With r2SCAN meta-GGA, we obtain for LaSc2Ag2 intermetallic (space group P4/mbm) a magnitude of C_Q(Sc) of 11.7 MHz, a Sc NQR frequency ν_NQR (highest line) of 2.52 MHz, a zz component of the Ag electric-field-gradient tensor in its principal axis system of -2.81 ×10²¹ V/m² and a (V_xx − V_yy)/V_zz at the Ag site of 0.81.